Computed values

crystal & symmetry & system & method & remark & result \\
\hline
diffusion of the interstitial H along the (131) twin boundary in C54 TiSi2 & - & with a the shortest axis and c the longest & PBEsol & not checked against measurements & migration activation energy E_a,m parallel to [10-1] 0.86 eV; E_m in the plane, perpendicular to [10-1] 0.89 eV; migration barrier along the easiest direction, referenced to bulk 0.42 eV; migration barrier in the easiest direction minus the bulk's, plus the segregation energy 0.09 eV \\
aqueous oxidation of the Si-P bond of SiH2(OH)-PH2 (a cluster model of phosphorus-doped silicon) by ClO⁻ & - & 3 further explicit waters, etchant at 1 mol/L, multistep oxidation & ωB97M-V/SMD//B3LYP-D4 & this method missed its lab check; the change with temperature is unreliable; only the oxidant's O transfer was searched, and its Cl transfer may be much faster & Gibbs free energy barrier at 80 °C (largest rise from the reactants or any preceding minimum) 58.0 kJ mol⁻¹; log10 of the per-bond transition state theory rate in s⁻¹ at 80 °C in 1 M etchant 4.3 \\
the product complex of the gas-phase silylation MoH2(EtCp)2 + SiH4 → MoH2(EtCp)(SiH3) + EtCpH & - & singlet; EtCpH: 1-ethylcyclopentadiene & ωB97X-D3(BJ) & - & H–C separation for the bond created by the reaction 1.10 angstrom; MBO(H–C) for the bond formed during the reaction 0.93 \\
m-HfO2 & - & complex of carbon substituting for oxygen and scandium substituting for hafnium, in its lowest form at each charge & DD-r²SCAN & its two charges lie on unlike sites or axes; not checked against measurements & triple donor level (3+/2+) above E_v 3.02 eV; pressure coefficient of the energy separation from the VBM up to the (+3/+2) level -39 meV/GPa; shift per unit pressure of the (+3/+2) trap depth measured from the conduction band edge, E_C − E_T 47 meV/GPa \\
ion-pair production in the gas phase (e + WClBr4 → WClBr3⁺ + Br⁻ + e) & - & - & CCSD(T)//ωB97X-D3(BJ) & not checked against measurements; some of this molecule's thresholds have a large triples correction & thermodynamic threshold energy at 0 K 6.64 eV \\
the transition state of the gas-phase abstraction Ir(acac)(cod) + CH3 → Ir(cyclo[CH2CH2CHCHCH2CHCHCH])(acac) + CH4 & - & doublet path; acac: acetylacetonate, cod: 1,5-cyclooctadiene & ωB97X-D3(BJ) & - & magnitude of the imaginary vibrational frequency 1597 cm-1; Hirshfeld fragment charge (first reactant) 0.03 e; net spin population on the first reactant fragment 0.46 \\
H-transfer step from adsorbed BH3 to the Rh(100) surface, BH3* → BH2* + H* & - & - & optB88-vdW//rev-vdW-DF2 & not checked against measurements & Δ_rE for separately adsorbed species -0.40 eV \\
amorphous Si3N4 with 4.3 NH2 and 4.3 NH per nm² & - & reaction NH2* + H2S → SH* + NH3 (surface group's replacement), 1.16 nm² cell & RPBE//r²SCAN+rVV10 & not checked against measurements; its edge-sharing tetrahedra may be unusually reactive; one patch of a glass that a learned potential made & reaction energy from separated reactants to separated products -0.08 eV \\
Si(100)-(2×1)-H phase with all dimers doubly occupied as H–Si–Si–H & - & band of the C-C stretch of CH3 bonded to C (mixed with the N-C stretch of CH3 bonded to N; N-C stretch of CH2 bonded to C and N; the 2nd highest in wavenumber of 3 such; one mode per cell) at the reacting site after the step Si-H* + Hf(NEtMe)4 → Si-Hf(NEtMe)3* + HNEtMe, 1.2 nm² cell & PBEsol & the product may have lower forms & average interatomic distance in the bonds that stretch 1.521 angstrom \\
the reaction Mo(cyclo[CCHCHCHCH])* → Mo* + cyclo[CCHCHCHCH]* on Si-terminated Mo5Si3(110) & - & - & harmonic transition-state theory on optB88-vdW//rev-vdW-DF2 & the same calculation in rev-vdW-DF2 missed its lab check on barriers; a much lower path may exist; DFT didn't follow the whole path & log10 k_fwd (s⁻¹) at 200 °C -13.6; log10 k_fwd (s⁻¹) at 300 °C -9.0; log10 k_fwd (s⁻¹) at 400 °C -5.7; base-10 logarithm of the per-site reverse rate constant in s⁻¹ at 300 °C and unit coverages 4.6 \\
one Se atom on free-standing graphene with a single C vacancy whose 3 rim atoms are replaced by N & - & at the transition state for passing through & r²SCAN+rVV10 & bonds of the sheet break open & distance along the surface normal from the sheet mid-plane 0.07 angstrom; net atomic charge of Se from Bader analysis 0.89 e; m_Se within the PAW augmentation sphere 0.00 μ_B; shortest guest–sheet Se–C distance 1.86 angstrom; shortest guest–sheet Se–N distance 1.92 angstrom; maximum atomic displacement in the sheet 2.27 angstrom \\
gallium zinc oxide (amorphous, 2 Ga per 1 Zn) & - & Ga atom (bonded to 5 O; 3.93 Å from the defect) at an O vacancy (charge +2; the missing O was bonded to 2 Ga and 1 Zn; nearest metals Zn at 1.9 Å, Ga at 1.9 Å, Ga at 3.0 Å, Zn at 3.3 Å and Ga at 3.5 Å) & LAK on r²SCAN geometries & such values missed their lab check; a learned potential made the glass; the sign means little, as η is near 1 & ⁷¹Ga quadrupole coupling constant (C_Q) -10.4 MHz \\
MoSi2 & No. 139 & Cr_i diffusion & r²SCAN & - & Cr magnetic moment at the saddle point 0.94 μ_B; relaxation volume ΔV_rel at the transition state 21.0 Å^3; d_min(Cr-Si) at the TS 2.04 angstrom; d_min(Cr-Mo) at the TS 2.40 angstrom \\
monoclinic ZrO2 & P21/c & C on O's site next to Ga on Zr's site, charge 0, spin 1/2, on the O site with 3 Zr at a mean 2.09 Å, about C1 symmetry, nucleus: Zr with 7 O at 2.05 to 2.30 Å and 1 C at 2.76 Å, 2.76 Å from the atom with the most spin & HSE06 & this charge is never the stable one; the isotropic part is numerically unsure by about 3 MHz; the isotropic part lacks core polarization & isotropic ⁹¹Zr HFCC 11.7 MHz \\
a single Pd adatom on Ge(100)-(2×1), with one H on each dimer atom & - & - & r²SCAN+rVV10 & the adatom is metastable, as it's lower once it enters or rearranges the surface & nearest-neighbor Ge distance at the lowest-energy site 2.41 angstrom; vertical adatom height in the most favourable adsorption site, referenced to the clean surface's outermost atom -2.06 angstrom; Bader charge in the ground-state adsorption site -0.21 e; absolute Hirshfeld spin moment of the adatom at its most stable site 0.00 μ_B \\
initially bare Ru(10-10), after adsorbing 6.5 H per nm² & - & 0.92 nm² cell & r²SCAN+rVV10 & its electronic state is in doubt; r2SCAN+rVV10's magnetism here may be an artefact & mean Bader charge before modification of surface Ru bonded to 1 H of the added atoms -0.04 e; ⟨q_Bader⟩ after modification, surface Ru coordinated by 1 added H 0.07 e; average backbond length to Ru before the modification for surface Ru bound to 1 of the added H (intact backbonds only) 2.627 angstrom; avg. Ru-Ru back bond length, modified surface, intact bonds, surface Ru with 1 added H 2.642 angstrom \\
rhombohedral LaAlO3 & R-3c & Y on Al's site, in the growth that favours it most, with chemical potentials relative to the elements of -1.25 eV for Y and -0.43 eV for Al & r²SCAN with HSE06 band edges & not checked against measurements & formation energy in the 0 charge state with the Fermi level at the valence band maximum 2.67 eV; E_form (E_F at midgap) 2.67 eV \\
In-Ga-Zn oxide (amorphous, 1:2:1 metal atomic ratio) & - & O vacancy holding one H (charge +1) & r²SCAN & not checked against measurements; a learned potential made the glass; without the cell's charged background, about 0.2 eV higher per unit of positive charge; with the core hole its sign may differ; some sites include a lasting rearrangement of the glass & initial-state O 1s binding energy shift (averaged over O atoms within 4 Å of the defect, relative to the same atoms in the defect-free structure, mean of 24 sites) 0.10 eV; defect-induced change in the average initial-state 1s binding energy of the same oxygen atoms within 4 Å of the defect (minimum across 24 sites) -0.10 eV; initial-state O 1s binding energy shift (averaged over O atoms within 4 Å of the defect, relative to the same atoms in the defect-free structure, maximum of 24 sites) 0.26 eV \\
reaction AlCpCl2* → AlCl2* + (Cp)* on Al-terminated NiAl(100) & - & - & r²SCAN+rVV10//rev-vdW-DF2 & the same calculation in rev-vdW-DF2 missed its lab check; the top lies below the separated reactants or products & transition-state energy relative to the gas-phase reactant -3.27 eV \\
h-BN & No. 194 & complex of beryllium substituting for boron and the nitrogen vacancy, at the measured lattice, charge -1, spin 1/2, about C2v symmetry, nucleus: N with 3 B at 1.44 to 1.45 Å, 3.35 Å from the atom with the most spin, mean of 4 alike & DD-PBE0 on HSE06 geometries & - & isotropic ¹⁴N hfcc 1.97 MHz; ¹⁴N anisotropic hyperfine constant b (A∥ = a + 2b) 0.45 MHz; quadrupolar coupling constant C_Q for nitrogen-14 -0.15 MHz; Voronoi spin population of the atom 0.011 electrons \\
the aqueous oxidation of the Si-H bond of SiH(SiH3)2-H (a cluster model of silicon) by H2O2 & - & 4 further explicit waters, etchant at 1 mol/L, multistep oxidation & ωB97M-V/SMD//B3LYP-D4 & this method missed its lab check & Gibbs free energy barrier at 25 °C (largest rise from the reactants or any preceding minimum) 145.0 kJ mol⁻¹; log10 of the per-bond transition state theory rate in s⁻¹ at 25 °C in 1 M etchant -12.6; common logarithm of the per-bond second-order rate constant k_2 in L mol⁻¹ s⁻¹ (Eyring theory, 25 °C, infinite dilution) -12.6 \\
ordered Hf0.5Zr0.5O2 & No. 7 & complex of lanthanum substituting for hafnium and titanium substituting for hafnium, polar orthorhombic phase, Hf and Zr in alternate (001) planes, charge 0, spin 1/2, about C1 symmetry & r²SCAN on HSE06 geometries & a lower, rearranged state exists & N↑ − N↓ summed over all Hf atoms -0.01 electrons; N↑ − N↓ summed over all La atoms 0.01 electrons; N↑ − N↓ summed over all O atoms 1.05 electrons; N↑ − N↓ summed over all Ti atoms -0.03 electrons; N↑ − N↓ summed over all Zr atoms -0.01 electrons \\
beta-Ga2O3 & - & complex of carbon substituting for oxygen and hafnium substituting for gallium, in its lowest form at each charge & HSE06 & not checked against measurements & minimum principal component of the elastic dipole tensor, charge state -1, Fermi level at the valence band maximum (positive for expansion) 17.4 eV; elastic dipole tensor, middle principal component, q = -1, E_F at VBM, positive if the defect expands the lattice 19.6 eV; highest elastic dipole principal value for the defect with charge -1, Fermi level at the top of the valence band (expansion positive) 22.5 eV \\
WS2 & No. 194 & 2H polytype, in tension along [2-1-10], other stresses relaxed & r²SCAN+rVV10 & the structure may change to another form before the highest stress & E_strain at tensile strain ε = 20% 306.2 meV per atom; E_strain at tensile strain ε = 22.5% 359.0 meV per atom; E_strain at tensile strain ε = 25% 410.1 meV per atom \\
diffusion of the pair of substitutional Sn and a vacancy on Cu sites along the (211) twin boundary in θ-CuAl2 & - & - & RPBE & not checked against measurements; the defect's lowest form includes an antisite, and might come apart; a path might leave an antisite behind; a lower path may exist & migration activation energy E_a,m parallel to [01-1] 1.40 eV; E_m in the plane, perpendicular to [01-1] 1.40 eV; migration barrier along the easiest direction, referenced to bulk 0.22 eV; migration barrier in the easiest direction minus the bulk's, plus the segregation energy -0.31 eV \\
B1 MgO & - & complex of fluorine substituting for oxygen and interstitial hydrogen, charge 0, C3v symmetry, local vibrational mode: the 2nd highest of 2 & r²SCAN & - & mode kinetic energy fraction on the defect H 0.95; mode kinetic energy fraction on the defect F 0.04; angle between ⟨111⟩ and the displacement of the defect H atom 0 degrees \\
argutite (GeO2) & - & tungsten substituting for germanium, charge +1, 1 unpaired electron, no free-carrier scattering, 1e20 defects/cm³, averaged over directions & HSE06 (partly with r²SCAN force constants) + T-matrix and Boltzmann transport & the same calculation in r2SCAN missed its lab check on dopants that give free carriers; the defect's scattering is probably a little low; leaves out scattering by the defect's spin or reorientation & κ_ph at T = 200 K 62.3 W/mK; κ_ph at T = 400 K 29.7 W/mK; κ_ph at T = 600 K 19.8 W/mK \\
gas-phase reaction Hf(NH2)F3 + NH3 → Hf(NH2)2F2 + HF & - & - & collision-limit rate theory on r²SCAN-D4//ωB97X-D3(BJ) & the same calculation in ωB97M-V missed its lab check on rates; no saddle was found, and the real rate may be far lower & log10 of an upper bound on the high-pressure-limit rate coefficient in cm³ molecule⁻¹ s⁻¹ at 100 °C -25.9; log10 of an upper bound on the high-pressure-limit rate coefficient in cm³ molecule⁻¹ s⁻¹ at 200 °C -22.3; log10 of an upper bound on the high-pressure-limit rate coefficient in cm³ molecule⁻¹ s⁻¹ at 300 °C -20.0; log10 of an upper bound on the high-pressure-limit rate coefficient in cm³ molecule⁻¹ s⁻¹ at 400 °C -18.3 \\
α-cristobalite SiO2(101) with 4.9 single silanols per nm² & - & etch step (*O)3Si(OH) + HCl(g) + H2O(g) → (*O)3SiCl + H2O(g) + H2O(g) (HCl replacing OH, with H2O as the proton's relay), 1.63 nm² cell & r²SCAN+rVV10 & not checked against measurements; a proton is already shared or passed in the adsorbed state & coadsorption energy of the two molecules before reaction (negative = bound) -1.40 eV \\
decomposition of (CH3)2NNH2* to CH3N(CH2)NH2* + H* over Ir(111) in the presence of coadsorbed cyclopentadienyl (Cp) at 1.9 nm⁻² & - & 1.61 nm² cell & RPBE//rev-vdW-DF2 & the layer has a lower arrangement that the search missed; the clean surface's cell may differ in width & transition-state energy relative to that on the clean surface, both referenced to the gas phase 0.72 eV \\
gallium zinc oxide (amorphous, 5 Ga per 1 Zn) & - & O atom (bonded to 3 Ga; 3.69 Å from the defect) at interstitial H (charge -1; as a hydroxyl; nearest metals Ga at 2.5 Å, Zn at 2.5 Å, Ga at 2.6 Å, Ga at 2.7 Å and Ga at 2.9 Å) & LAK on r²SCAN geometries & such values missed their lab check; a learned potential made the glass; metals trap two of the electrons & ¹⁷O quadrupole coupling C_Q (eQV_zz/h) 5.27 MHz \\
corundum (Al2O3) & - & chromium substituting for aluminum, charge +2, spin 1/2, about C1 symmetry, nucleus: O with 1 Cr at 1.82 Å and 3 Al at 1.92 to 2.07 Å, 1.82 Å from the atom with the most spin & PBEsol on HSE06 geometries & - & isotropic hyperfine interaction with the oxygen-17 nucleus 0.83 MHz; axial component of the ¹⁷O hyperfine tensor, (A∥ − A_iso)/2 -11.9 MHz; Voronoi spin population of the atom 0.049 electrons \\